Computed values

MgY2 (Cmcm), (001) surface, 5.4 Å film by r2SCAN+D3(BJ)-ATM => near-Fermi-level density of states (DOS, window half-width ≈ 0.2 eV) 1.239 states/eV per atom
cubic Zr6BiSb (Pm-3), neutral Va(Sb), 32-atom cell by LDA => near-Fermi-level density of states (DOS, window half-width ≈ 0.4 eV) 1.342 states/eV per atom
monoclinic IrNiSe4 (C2/m), neutral Va(Se) (next to 2 Ir and 1 Ni), 36-atom cell, from the pure elements by r2SCAN+rVV10 => formation energy 1.92 eV
Sr2Mg2Sb3 (P-1), neutral Sb vacancy (3-fold site), 28-atom cell by HSE06 => theoretical largest energy gap near the Fermi level 0.454 eV, theoretical HOMO-LUMO energy gap ΔEHL 0.454 eV, net spin magnetisation per cell 1 μB, maximum site-projected spin moment 0.169 μB
Gd2Ge2O7 (C2/m), (110) surface, 5.5 Å film by r2SCAN+SOC (remark: doubtful: it includes the strain energy of another functional's geometry) => E_surf 1.08 J/m^2
tetragonal Ti4Mo2CoNi (I4/mmm) by r2SCAN+SOC => theoretical bandgap 0.00 eV
Ca2AlGeAs (P21/m), (010) surface, 16.9 Å film by PBEsol => electron affinity (EA) 3.23 eV
tetragonal Tl2CdGeSe4 (I-42m) by MACE-MPA-0 (machine-learned potential) => formation energy from the elements -0.44 eV atom⁻¹
tetragonal Ca2MgPd3Sb4 (P-4m2), neutral Va(Sb) (site 1 of 3), 30-atom cell by r2SCAN => near-Fermi-level density of states (DOS, window half-width ≈ 0.4 eV) 0.360 states/eV per atom
Ta4AlC3 MAX phase, Pd(Ta) (6-fold site), 12.5% Pd by TM => near-Fermi-level density of states (DOS, window half-width ≈ 0.4 eV) 0.287 states/eV per atom
rhombohedral Cd4ZnSSe4 (R3m) by r2SCAN => cell volume per atom 26.9 Å^3/atom
trigonal VSnS2Se2 (P-3m1), In(Sn), 1 in 4 by MACE-MPA-0 (machine-learned potential) (remark: doubtful: it includes the strain energy of another functional's geometry) => energy of substitution 0.01 eV
NbW6CN6 (P3m1), As substituting for N (site 4 of 6), 16.7% As by BEEF-vdW => near-Fermi-level density of states (DOS, window half-width ≈ 0.4 eV) 0.420 states/eV per atom
hexagonal Ca3Sn(0001) (P63/m), 11.0 Å film by r2SCAN+D3(BJ) => E_surf 0.82 J/m^2
PbSnO3 (R-3), Al substituting for Sn, 1 in 8 by LDA (remark: doubtful: it includes the strain energy of another functional's geometry) => energy of substitution -2.02 eV
tetragonal Sr2Au7Zn (P-4m2), neutral Va(Au) (site 2 of 5), 30-atom cell, from the pure elements by PET-OMat-S (machine-learned potential) => formation energy 0.59 eV